When the gas-phase ion-pair formation e⁻ + SeCl(OMe) → Se(OMe)⁺ + Cl⁻ + e⁻ is calculated with ωB97M-V//ωB97X-D3(BJ) (remark: not checked against measurements), the thermochemical onset at 0 K is 7.79 eV.

We ran ωB97M(2)//PBE0-D3(BJ) on the gas-phase reaction Si(NMe2)3(NiPr2) → Si(NMe2)3 + NiPr2 (remark: not checked against measurements) and found that its reaction enthalpy for bond cleavage at 298 K is 398.5 kJ mol⁻¹.

We ran r²SCAN on polar orthorhombic (Pca21) ZrO<sub>2</sub> with C on 3.12% of the cation sites (σ = 0, Zr<sub>31</sub>CO<sub>64</sub> SQS (one configuration), monodomain, direction 1 = longest axis, direction 3 = +P defined from the fluorite structure) (remark: not checked against measurements) and found that its elastic constant C<sub>44</sub> is 78 GPa, its elastic constant C<sub>55</sub> is 76 GPa and its elastic constant C<sub>66</sub> is 109 GPa.

When gaseous GaFI2 is calculated with RPBE//r²SCAN+rVV10 (remark: only r2SCAN+rVV10 has a lab check's verdict), the dimerization energy per dimer, negative if bound is -0.86 eV.

We ran BEEF-vdW on rev-vdW-DF2 geometries on an ordered monolayer of the thiol C12H10S (R-SH → RS* + H*, R = biphenyl-4-yl, H* on a surface anion) on unfunctionalized Cu<sub>2</sub>O(111) (4.84 molecules/nm², 3 per cell) (remark: not checked against measurements; a non-stoichiometric surface may be more stable; the molecules pull a cation off the surface, and may etch it) and found that its SAM formation energy per molecule vs the unfunctionalized surface and gas-phase precursor (negative if exothermic) is -1.61 eV.

We ran transition-state theory on HSE06-D3(BJ)//r²SCAN+rVV10 on the reaction O-H* + MoO2Cl2 → O-MoO2Cl* + HCl at a full inhibitor layer of 1,2-ethanedithiol (bound by ethanedithiol + OH* → C2H5S2* + H2O; 2.7 per nm²) on amorphous Al<sub>2</sub>O<sub>3</sub> film surface with an areal OH density of 7.2/nm² (cell footprint 1.11 nm², gas pressure set to 10 Pa) (remark: not checked against measurements; one patch of a glass that a learned potential made; the slab has a lower form; with estimated vibrations) and found that its lg(k/s⁻¹) for the reaction starting from the adsorbed state, 400 °C is -1.2.

When w-GaN with Mg at 6.25% of the metal sites and charge-balancing vacancies at 2.08% of the N sites (unstressed single-domain crystal, disorder represented by a single Ga<sub>45</sub>Mg<sub>3</sub>N<sub>47</sub> quasirandom cell) is calculated with r²SCAN (remark: not checked against measurements), the e<sub>33</sub> is 0.80 C/m², the e<sub>31</sub> is -0.45 C/m², the e<sub>15</sub> is -0.29 C/m² and the effective thin-film piezoelectric coefficient e<sub>31</sub>,f is -0.65 C/m².

We ran ωB97M(2)//PBE0-D3(BJ) on the gas-phase reaction Si(OEt)4 + H2O → Si(OH)(OEt)3 + EtOH (remark: not checked against measurements) and found that its ΔH<sub>rxn</sub> at 298 K is 6.1 kJ mol⁻¹.

We ran PBE0-D3(BJ)//ωB97X-D3(BJ) on the gas-phase protolysis Co(tmeda)Cl2 + CH3OH → Co(tmeda)(CH3O)Cl + HCl (tmeda: tetramethylethylenediamine) (remark: the same calculation in ωB97M-V missed its lab check on transition metals' reaction enthalpies) and found that its Δ<sub>r</sub>H(298 K) is 97.2 kJ mol⁻¹.

We ran r²SCAN-D4/SMD//B3LYP-D4 with no outer waters on the conversion of singlet distorted octahedral [RuOF<sub>3</sub>(OH)(H<sub>2</sub>O)] to singlet trigonal bipyramidal [RuOF<sub>3</sub>(OH)] in aqueous solution (liquid water as the balancing species) (remark: not checked against measurements) and found that its ΔG°(25 °C) is 2.0 kJ mol⁻¹.

We ran RPBE on substitutional S on the Rh site at the Σ3 (112)[1-10] symmetric tilt grain boundary of CsCl-type RhAl (one impurity atom per 0.87 nm²) (remark: not checked against measurements) and found that its impurity segregation energy at the most favourable site with respect to a substitutional lattice site in bulk RhAl (negative = exothermic) is -1.36 eV.

When gaseous HNSi (name: iminosilylene) is calculated with r²SCAN-D4//ωB97X-D3(BJ) (remark: this method's mean absolute error is over its lab check's limit; more diffuse functions might bind the anion more; the ion is at best metastable), the adiabatic electron affinity (AEA) is -0.03 eV.

We ran HSE on Mg at the Ga position in monoclinic Ga<sub>2</sub>O<sub>3</sub> (Ga site with O coordination number 6 and average bond distance 2.00 Å, supercell moment 1 μB for charge 0, 0 μB for charge -1) (remark: this level is far from its measurements; from an extrapolated curve; such values missed their lab check) and found that its relaxation energy in charge state 0, from the equilibrium geometry of charge state -1 is 1.08 eV and its Huang–Rhys factor in charge state 0, starting from the geometry of charge state -1 is 29.

We ran B2GP-PLYP-D3(BJ)//ωB97X-D3(BJ) on gaseous Ru(O)H (name: hydridooxoruthenium) (remark: not checked against measurements; a ground state's spin is unsure) and found that its adiabatic ionization energy (AIE) is 9.01 eV.

When the gas-phase silylation SiH2Cl2 + SiH4 → SiH3SiHCl2 + H2 is calculated with CCSD(T)//ωB97X-D3(BJ) (remark: not checked against measurements), the activation enthalpy at 298 K relative to the separated reactants on the singlet surface is 286.5 kJ mol⁻¹.

When the initial uptake of MoCl5 after the inhibitor (dimethylamino)trimethylsilane (100 Pa; a full layer wherever it stays) on bare Mo(110) versus bare amorphous Al2O3 (precursor at 10 Pa) is calculated with transition-state theory on r²SCAN+rVV10 (no better than guessing on published processes) (remark: this method missed its lab check on sticking probabilities; first steps on ideal surfaces, not a film's selectivity; one patch of a glass that a learned potential made; the limits are for a further step that takes 1 s or no time; this approach missed its lab check on selectivity; uptake on Mo(110) may be too high), the lower limit of log10 of the uptake rate on Mo(110) over that on bare Al2O3 (250 °C) is 0.0, the lower limit of log10 of the uptake rate on Mo(110) over that on bare Al2O3 (400 °C) is 0.0, the upper limit of log10 of the uptake rate on Mo(110) over that on bare Al2O3 (250 °C) is 3.7 and the upper limit of log10 of the uptake rate on Mo(110) over that on bare Al2O3 (400 °C) is 6.9.

We ran a mean-field microkinetic model on RPBE//rev-vdW-DF2 (worse than guessing on published processes) on thermal atomic layer deposition of Ir on Ir(111) from IrCl(CO)3 and (CH3)2NNH2, with IrCl(CO)3 dosed first (doses: 10 Pa for 2 s then 100 Pa for 10 s, with 5 s purges) (remark: this model missed its lab check; the model has no sink for the precursor's carbon, so any that stays limits growth; unlimited, CVD-like growth from an endless supply of gas) and found that its net Ir GPC at 200 °C is 0.38 atoms/nm² and its net Ir GPC at 400 °C is 660 atoms/nm².

When the reaction Ti(CH3CH(CH3)O)3(CH3C(CH3)O)* → Ti(CH3CH(CH3)O)3* + CH3C(CH3)O* on Al-terminated γ-TiAl(110) is calculated with rev-vdW-DF2 (remark: the barrier may be too low, as DFT didn't follow the whole path), the Ti-O separation at the saddle point for the dissociating bond is 3.89 Å, the absolute value of the transition-state imaginary frequency, frozen slab is 55 1/cm, the Q<sub>ads</sub>^TS (Bader, net) is -2.73 e and the zero-point energy correction to the forward activation energy is -0.03 eV.

We ran rev-vdW-DF2 on the reaction CH3CHC* → CH2CHC* + H* on Ru(0001) and found that its C-H separation at the saddle point for the dissociating bond is 1.61 Å, its absolute value of the transition-state imaginary frequency, frozen slab is 908 1/cm, its Q<sub>ads</sub>^TS (Bader, net) is -0.63 e and its zero-point energy correction to the forward activation energy is -0.16 eV.

We ran DFT-LDA on perovskite-type SrTiO<sub>3</sub> ((111) film clamped to the lattice of SrNbO3, space group Cc, pseudocubic axes a ≤ b ≤ c) (remark: the same calculation in r2SCAN+rVV10 missed its lab check; the cell is polar, so this may be a frozen ferroelectric's response; r2SCAN+rVV10 missed a lab check of how strain shifts anatase's soft mode; omits the quantum motion that keeps real SrTiO3 non-polar) and found that its soft phonon frequency for polarization along a is 52 1/cm, its soft-mode frequency along the b axis is 51 1/cm, its frequency of the soft mode polarized along c is 51 1/cm, its proportion of the ionic dielectric response along a arising from the soft phonon is 0.26, its proportion of the ionic dielectric response along b arising from the soft phonon is 0.42 and its Δε<sub>soft</sub>/ε<sub>ion</sub> along c is 0.40.

We ran rev-vdW-DF2 on SiH<sub>3</sub> adsorbed on the Co/Si termination of CoSi<sub>2</sub>(110) and found that its q<sub>Bader</sub>(ads) is 0.01 e, its ΔΦ (after minus before adsorption) at one adsorbate per 1.21 nm² is -0.17 eV and its highest adsorbate normal-mode frequency (harmonic approximation) is 2161 1/cm.

When the V_Si–F complex in titanium silicide TiSi<sub>2</sub> (#70) (F neighboring 2 Ti and 1 Si, vacancy creation included, reference states: F<sub>2</sub>(g) for added F, elemental silicon for removed Si) is calculated with r²SCAN+rVV10 on rescaled r²SCAN geometries (remark: not checked against measurements), the energy of solution ΔE<sub>sol</sub> (ZPE not included) is -0.71 eV and the solution energy with zero-point vibrational energy (ZPVE) evaluated at the r2SCAN level is -0.70 eV.

When trisilylamine adsorbed on bare TiN(111), ending in Ti (molecularly adsorbed at 1.08 per nm²) is calculated with r²SCAN+rVV10 (remark: may include a change of the slab's magnetic state; the slab's magnetism is unchecked; the slab's magnetism is probably much exaggerated; at best metastable, as a reacted form is lower in r2SCAN+rVV10), the d<sub>min</sub>(Si_ads-Ti_surf) is 2.59 Å, the d<sub>min</sub>(N_ads-Ti_surf) is 2.10 Å, the d<sub>min</sub>(H_ads-Ti_surf) is 1.83 Å, the maximum adsorption-induced Si–H bond length change is 0.193 Å and the maximum adsorption-induced Si–N bond length change is 0.117 Å.

We ran rev-vdW-DF2 on CH<sub>3</sub>CHC* on Si-terminated NiSi<sub>2</sub>(111) and found that its d<sub>min</sub>(C–Si), adsorbate C to surface Si is 1.95 Å, its d<sub>min</sub>(C–Ni), adsorbate C to surface Ni is 2.02 Å, its C-C bond length of the adsorbed species is 1.52 Å and its d(C–H) in the adsorbate is 1.10 Å.